PBEsol+DMFT predicts that Si$_{\mathrm{Al}}$ (site 3 of 3) in MnCo$_{3}$Al$_{2}$ [P$\bar{3}$m1, trigonal] (1 in 12) has a max. long-lived d moment (PM state) of 3.325 μB and a max. instantaneous d moment of 3.528 μB.